When In2GaAl2Sb5 (Imm2) is calculated with optB86b-vdW (remark: doubtful: it includes the strain energy of another functional's geometry), the formation energy is -0.10 eV/atom. When InGaY2N4 (R3m) is calculated with PET-MAD-S 1.6 (machine-learned potential), the shear modulus (Hill average) is 39.68 GPa, the Young's modulus (Hill average) is 107.6 GPa, the elastic constant C11 is 195.8 GPa, the elastic constant C12 is 90.27 GPa, the elastic constant C13 is 75.68 GPa and the elastic constant C33 is 251.2 GPa.